Task: estimate the HSE06 (partly with r²SCAN force constants) + T-matrix and Boltzmann transport result for a Zn interstitial (Zn$_{i}$) in monoclinic Ga$_{2}$O$_{3}$ (charge +2, no free-carrier scattering, 1e20 defects/cm³) (remark: the same calculation in r2SCAN missed its lab check on dopants that give free carriers; the defect's scattering is probably a little low; the longest shear waves are probably too slow).
Answer: average phonon-defect scattering rate at 1 THz due to force-constant changes only 1.3 ns⁻¹

Q: What does PBEsol (partly with r²SCAN force constants) + T-matrix and Boltzmann transport give for Sc replacing C (Sc$_{C}$) in 4H-SiC (4H polytype, hexagonal (h) C site, charge +3, 2 unpaired electrons, Sc relaxed off the site, like an interstitial beside a vacancy, no free-carrier scattering, 1e20 defects/cm³) (remark: the same calculation in r2SCAN missed its lab check on dopants that give free carriers; the defect's scattering is probably a little low; leaves out scattering by the defect's spin or reorientation; from a small supercell, whose images affect the defect strongly)?
A: The average phonon-defect scattering rate at 2 THz due to force-constant changes only is 1.0 ns⁻¹, the average phonon-defect scattering rate at 3 THz due to force-constant changes only is 8.5 ns⁻¹, the average phonon-defect scattering rate at 4 THz due to force-constant changes only is 98 ns⁻¹, the average phonon-defect scattering rate at 6 THz due to force-constant changes only is 170 ns⁻¹, the average phonon-defect scattering rate at 8 THz due to force-constant changes only is 170 ns⁻¹ and the average phonon-defect scattering rate at 12 THz due to force-constant changes only is 210 ns⁻¹.

Task: estimate the HSE06 (partly with r²SCAN force constants) + T-matrix and Boltzmann transport result for Zr replacing Ga (Zr$_{Ga}$) in cubic GaAs (neutral, 1 unpaired electron, 1e20 defects/cm³) (remark: the same calculation in r2SCAN missed its lab check; leaves out scattering by the defect's spin or reorientation; from a small supercell, whose images affect the defect strongly).
Answer: average phonon-defect scattering rate at 0.5 THz due to force-constant changes only 0.59 ns⁻¹, average phonon-defect scattering rate at 1 THz due to force-constant changes only 26 ns⁻¹, average phonon-defect scattering rate at 1.5 THz due to force-constant changes only 110 ns⁻¹, average phonon-defect scattering rate at 2 THz due to force-constant changes only 120 ns⁻¹, average phonon-defect scattering rate at 3 THz due to force-constant changes only 42 ns⁻¹ and average phonon-defect scattering rate at 4 THz due to force-constant changes only 3.9 ns⁻¹

Task: estimate the r²SCAN + T-matrix and Boltzmann transport result for Ir replacing In (Ir$_{In}$) in rhombohedral GaInZnO$_{4}$ in R3m (ordered model, neutral, 1e20 defects/cm³) (remark: this method missed its lab check; the real, disordered material conducts heat much less well).
Answer: average phonon-defect scattering rate at 0.5 THz due to force-constant changes only 0.0036 ns⁻¹, average phonon-defect scattering rate at 1 THz due to force-constant changes only 0.054 ns⁻¹, average phonon-defect scattering rate at 1.5 THz due to force-constant changes only 0.28 ns⁻¹, average phonon-defect scattering rate at 2 THz due to force-constant changes only 0.95 ns⁻¹, average phonon-defect scattering rate at 3 THz due to force-constant changes only 29 ns⁻¹ and average phonon-defect scattering rate at 4 THz due to force-constant changes only 31 ns⁻¹